First-principles data

| Formula | Symmetry | Case | Method | Remark | Result |
|---|---|---|---|---|---|
| α-molybdenum monoboride | - | T/K = 600 | r2SCAN | metallic, and in good metals electrons carry most of the heat; by r2SCAN, their part is 55 W/(m K) at 300 K; the lattice part leaves out scattering by electrons, so may be too high | a-axis phonon thermal conductivity κph 23 W/(m K); lattice contribution to the b-axis thermal conductivity 23 W/(m K); lattice thermal conductivity κl in the c direction 16 W/(m K) |
| titanium telluride (Ti₅Te₄) | I4/m, no. 87 | T/K = 600 | r2SCAN | These force constants put the top of the spectrum at 262 cm⁻¹, where frozen waves give 276, so the fit is doubtful | lattice thermal conductivity 1.4 W/(m K); lattice thermal conductivity κ_pure of isotopically pure material 1.5 W/(m K); polycrystalline lattice thermal conductivity (100 nm grain size) 1.2 W/(m K); lattice thermal diffusivity 0.82 mm²/s; isochoric heat capacity Cv 1.76 MJ/(m³ K); heat-capacity-weighted mean anharmonic linewidth relative to frequency (%) 5.0 |
| hexagonal Gd2O2S | P-3m1 | at 300 K | r2SCAN | - | lattice thermal conductivity 14 W/(m K); lattice thermal conductivity κ_pure of isotopically pure material 15 W/(m K); polycrystalline lattice thermal conductivity (100 nm grain size) 7.8 W/(m K); lattice thermal diffusivity 6.9 mm²/s; isochoric heat capacity Cv 2.08 MJ/(m³ K); heat-capacity-weighted mean anharmonic linewidth relative to frequency (%) 1.2 |
| knebelite (FeMnSiO₄) | - | T/K = 600 | r2SCAN+U | - | lattice thermal conductivity 2.2 W/(m K); lattice thermal conductivity κ_pure of isotopically pure material 2.2 W/(m K); polycrystalline lattice thermal conductivity (100 nm grain size) 2.0 W/(m K); lattice thermal diffusivity 0.67 mm²/s; isochoric heat capacity Cv 3.32 MJ/(m³ K); heat-capacity-weighted mean anharmonic linewidth relative to frequency (%) 6.7 |
| Sr2Cu2ZrS5 | C2/m | at 300 K | r2SCAN | - | a-axis phonon thermal conductivity κph 1.4 W/(m K); lattice contribution to the b-axis thermal conductivity 3.0 W/(m K); lattice thermal conductivity κl in the c direction 1.2 W/(m K) |
| ordered Ga₀.₂₅Al₀.₇₅N | Cm, no. 8 | T/K = 600 | r2SCAN | - | a-axis phonon thermal conductivity κph 50 W/(m K); lattice contribution to the b-axis thermal conductivity 69 W/(m K); lattice thermal conductivity κl in the c direction 55 W/(m K) |
| Ca2ZrSnO6 | R3 | at 600 K | r2SCAN | - | a-axis phonon thermal conductivity κph 4.1 W/(m K); lattice contribution to the b-axis thermal conductivity 4.1 W/(m K); lattice thermal conductivity κl in the c direction 3.7 W/(m K) |
| Gd₂VO₈As | I-4m2, no. 119 | T/K = 600 | r2SCAN | - | a-axis phonon thermal conductivity κph 3.9 W/(m K); lattice contribution to the b-axis thermal conductivity 3.9 W/(m K); lattice thermal conductivity κl in the c direction 4.8 W/(m K) |
| ZnSrPF | P4/nmm, no. 129 | T/K = 300 | r2SCAN | - | lattice thermal conductivity 6.0 W/(m K); lattice thermal conductivity κ_pure of isotopically pure material 6.1 W/(m K); polycrystalline lattice thermal conductivity (100 nm grain size) 4.1 W/(m K); lattice thermal diffusivity 2.9 mm²/s; isochoric heat capacity Cv 2.10 MJ/(m³ K); heat-capacity-weighted mean anharmonic linewidth relative to frequency (%) 2.1 |
| RuAsP | Pmn2₁, no. 31 | T/K = 300 | r2SCAN | - | lattice thermal conductivity 33 W/(m K); lattice thermal conductivity κ_pure of isotopically pure material 34 W/(m K); polycrystalline lattice thermal conductivity (100 nm grain size) 17 W/(m K); lattice thermal diffusivity 14 mm²/s; isochoric heat capacity Cv 2.30 MJ/(m³ K); heat-capacity-weighted mean anharmonic linewidth relative to frequency (%) 0.37 |
| lutetium tantalum oxide (LuTa₃O₉) | Pnma, no. 62 | T/K = 600 | r2SCAN | - | a-axis phonon thermal conductivity κph 2.3 W/(m K); lattice contribution to the b-axis thermal conductivity 3.3 W/(m K); lattice thermal conductivity κl in the c direction 2.0 W/(m K) |
| ordered SnTe₀.₅Se₁.₅ | Pm, no. 6 | T/K = 600 | r2SCAN+rVV10 | - | a-axis phonon thermal conductivity κph 0.50 W/(m K); lattice contribution to the b-axis thermal conductivity 2.8 W/(m K); lattice thermal conductivity κl in the c direction 2.9 W/(m K) |
| calcium copper zinc phosphide (Ca₂CuZn₂P₃) | P6₃/mmc, no. 194 | T/K = 300 | r2SCAN | - | lattice thermal conductivity 5.5 W/(m K); lattice thermal conductivity κ_pure of isotopically pure material 5.7 W/(m K); polycrystalline lattice thermal conductivity (100 nm grain size) 3.6 W/(m K); lattice thermal diffusivity 2.7 mm²/s; isochoric heat capacity Cv 2.03 MJ/(m³ K); heat-capacity-weighted mean anharmonic linewidth relative to frequency (%) 2.0 |
| Mg-Ti-Ni-Bi compound MgTiNi₂Bi₂ | I-42d, no. 122 | T/K = 300 | r2SCAN | - | a-axis phonon thermal conductivity κph 7.0 W/(m K); lattice contribution to the b-axis thermal conductivity 7.0 W/(m K); lattice thermal conductivity κl in the c direction 6.6 W/(m K) |
| indium(II) oxide | I4/mmm, no. 139 | T/K = 300 | r2SCAN | - | lattice thermal conductivity 24 W/(m K); lattice thermal conductivity κ_pure of isotopically pure material 24 W/(m K); polycrystalline lattice thermal conductivity (100 nm grain size) 12 W/(m K); lattice thermal diffusivity 12 mm²/s; isochoric heat capacity Cv 1.90 MJ/(m³ K); heat-capacity-weighted mean anharmonic linewidth relative to frequency (%) 1.9 |
| yttrium germanide (Y₅Ge₄) | Cmce, no. 64 | T/K = 600 | r2SCAN | metallic, and in good metals electrons carry most of the heat; by r2SCAN, their part is 6.7 W/(m K) at 300 K; the lattice part leaves out scattering by electrons, so may be too high | lattice thermal conductivity 1.3 W/(m K); lattice thermal conductivity κ_pure of isotopically pure material 1.3 W/(m K); polycrystalline lattice thermal conductivity (100 nm grain size) 1.1 W/(m K); lattice thermal diffusivity 0.75 mm²/s; isochoric heat capacity Cv 1.68 MJ/(m³ K); heat-capacity-weighted mean anharmonic linewidth relative to frequency (%) 2.9 |
| LaCN₂Cl | P2₁/m, no. 11 | T/K = 300 | r2SCAN | - | a-axis phonon thermal conductivity κph 4.0 W/(m K); lattice contribution to the b-axis thermal conductivity 4.2 W/(m K); lattice thermal conductivity κl in the c direction 2.8 W/(m K) |
| manganese iron oxide (MnFe₃O₅) | Cmcm, no. 63 | T/K = 600 | r2SCAN+U | - | a-axis phonon thermal conductivity κph 3.6 W/(m K); lattice contribution to the b-axis thermal conductivity 2.5 W/(m K); lattice thermal conductivity κl in the c direction 2.2 W/(m K) |
| Ba6PtTi5O18 | P3m1 | at 300 K | r2SCAN | - | lattice thermal conductivity 2.4 W/(m K); lattice thermal conductivity κ_pure of isotopically pure material 2.4 W/(m K); polycrystalline lattice thermal conductivity (100 nm grain size) 2.0 W/(m K); lattice thermal diffusivity 0.96 mm²/s; isochoric heat capacity Cv 2.49 MJ/(m³ K); heat-capacity-weighted mean anharmonic linewidth relative to frequency (%) 3.4 |
| Sr2CuCrO3S | P4/nmm | at 300 K | r2SCAN | - | a-axis phonon thermal conductivity κph 2.8 W/(m K); lattice contribution to the b-axis thermal conductivity 2.8 W/(m K); lattice thermal conductivity κl in the c direction 1.3 W/(m K) |
| PdCuAsO | P4/nmm | at 300 K | r2SCAN | metallic, and in good metals electrons carry most of the heat; the lattice part leaves out scattering by electrons, so may be too high | lattice thermal conductivity 4.6 W/(m K); lattice thermal conductivity κ_pure of isotopically pure material 4.6 W/(m K); polycrystalline lattice thermal conductivity (100 nm grain size) 3.6 W/(m K); lattice thermal diffusivity 2.0 mm²/s; isochoric heat capacity Cv 2.26 MJ/(m³ K); heat-capacity-weighted mean anharmonic linewidth relative to frequency (%) 3.7 |
| Zn₂LaPN₄ | I-42m, no. 121 | T/K = 300 | r2SCAN | - | lattice thermal conductivity 8.5 W/(m K); lattice thermal conductivity κ_pure of isotopically pure material 8.7 W/(m K); polycrystalline lattice thermal conductivity (100 nm grain size) 4.8 W/(m K); lattice thermal diffusivity 3.4 mm²/s; isochoric heat capacity Cv 2.51 MJ/(m³ K); heat-capacity-weighted mean anharmonic linewidth relative to frequency (%) 1.6 |
| YHSe | P-6m2 | at 300 K | r2SCAN | - | a-axis phonon thermal conductivity κph 25 W/(m K); lattice contribution to the b-axis thermal conductivity 25 W/(m K); lattice thermal conductivity κl in the c direction 30 W/(m K) |
| Al4SnS7 | Pc | at 600 K | r2SCAN | - | lattice thermal conductivity 0.80 W/(m K); lattice thermal conductivity κ_pure of isotopically pure material 0.80 W/(m K); polycrystalline lattice thermal conductivity (100 nm grain size) 0.69 W/(m K); lattice thermal diffusivity 0.47 mm²/s; isochoric heat capacity Cv 1.70 MJ/(m³ K); heat-capacity-weighted mean anharmonic linewidth relative to frequency (%) 6.4 |